Computed values

At the r2SCAN+rVV10 shifted to the HSE06 gap level, Ba2(ClO2)4·7H2O (C2/c, monoclinic) shows a principal refractive index at 589 nm (axis inclined 54° to c) of 1.62, a refractive index along the b axis at 589 nm of 1.66 and an index of refraction at 36° to the a-axis for a wavelength of 589 nm of 1.72.

According to r2SCAN, Ti2TaRh (P4/mmm, tetragonal) has a Ti 3d orbital occupancy per atom of 2.8, a centre of gravity of the occupied Ti 3d states with respect to the Fermi energy of -1.84 eV, a Ta 5d orbital occupancy per atom of 4.1, a centre of gravity of the occupied Ta 5d states with respect to the Fermi energy of -1.77 eV, a Rh 4d orbital occupancy per atom of 8.3 and a centre of gravity of the occupied Rh 4d states with respect to the Fermi energy of -3.33 eV.

At the r2SCAN level, YScSb (P4/nmm, tetragonal) shows a density of states at the Fermi level with spin-orbit coupling of 0.63 per eV per atom.

At the r2SCAN+U shifted to the HSE06 gap level, Zn2FeNpO6 (P-1, triclinic) shows a long-wavelength limit of the optical refractive index n∞ of 2.19, an ε∞ of 4.81, a 589 nm refractive index of 2.28, a double refraction at long wavelengths of 0.118, a birefringence at 589 nm of 0.142 and an absorption threshold for vertical transitions at α = 1 μm⁻¹ of 3.23 eV.